First-principles data

Compound, Space group, Case, Method, Remark, Result
Hg2Ge2P3As, "C2, No. 5", -, r²SCAN, -, ΔEf -0.01 eV per atom
Nb3Ta3CN2, "P3m1, No. 156", -, LDA (VWN), -, density of electronic states g(E) within roughly 0.2 eV on either side of the Fermi level 0.418 states/eV per atom
MnFe2In, Fm-3m, -, r²SCAN, not the ground state, density of electronic states g(E) within roughly 0.2 eV on either side of the Fermi level 1.212 states/eV per atom; mean Fermi speed 2.302 10⁵ m/s; DOS spin polarization near EF -69.33 %; largest on-site spin moment 3.291 Bohr magnetons
Al4SeS3Cl4, "P1, No. 1", -, r²SCAN+D3(BJ), doubtful, effective mass of electrons 0.49 m_0
Ti2Na2RbCsO6, "Amm2, No. 38", [100] axis strained uniaxially by +1.2%, PBEsol, without LO-TO splitting, top zone-centre optical mode 801 cm-1
Ga2In2AsSb3, "Pmm2, No. 25", ε_biax = +2% in the (100) plane, rev-vdW-DF2, -, computed bandgap 0.00 eV
Bi2SeS, "R3m, No. 160", -, PBEsol, -, lowest zone-center optical phonon frequency (negative if imaginary) 35.52 cm-1
AlInPSb, "P3m1, No. 156", -, PET-OMat-S (machine-learned potential), -, isotropic shear modulus μ (Hill approximation) 27.32 GPa; E_VRH 69.72 GPa; elastic stiffness c11 90.78 GPa; elastic stiffness c12 36.53 GPa; elastic stiffness c13 25.25 GPa; elastic stiffness c33 111.9 GPa
KCsO2, "C2/c, No. 15", -, MACE-MPA-0 (machine-learned potential), -, atomic volume 24.6 Å³ per atom
Ta5Pd, Cmmm, -, HSE06, -, computed bandgap 0.00 eV
ZnNiPtCd, "I-4m2, No. 119", -, LDA (VWN), -, density of electronic states g(E) within roughly 0.2 eV on either side of the Fermi level 0.334 states/eV per atom; mean Fermi speed 7.771 10⁵ m/s
Ge4SSe2Te, "Cmmm, No. 65", -, PBEsol, -, ΔEf -0.20 eV per atom
ZrCu4S4, "I-42m, No. 121", ε_biax = -0.8% in the (110) plane, r²SCAN, -, strain perpendicular to the (110) plane 0.628 %
Al4CuNi2Co, "Pmmm, No. 47", -, r²SCAN, -, ΔEf -0.52 eV per atom
Cu3PTe4, "P-43m, No. 215", -, HSE06, -, ΔEf -0.07 eV per atom
AlCd3B8, "P6/mmm, No. 191", -, r²SCAN+rVV10, -, atomic volume 10.4 Å³ per atom